Computed values

HSE06 on r2SCAN geometries predicts that a Zn atom (bonded to 4 O; 2.75 Å from the defect) at interstitial H (charge -1; as a hydroxyl; nearest metals Zn at 2.3 Å, Zn at 2.4 Å, In at 2.5 Å, Zn at 2.8 Å and Zn at 3.1 Å) in amorphous oxide with a metal composition of In:Ga:Zn = 1:1:2 (remark: such values missed their lab check; a learned potential made the glass; metals trap two of the electrons, and in HSE06 such forms are almost never as stable as charge +1) has a quadrupole coupling C_Q of ⁶⁷Zn of 16.5 MHz.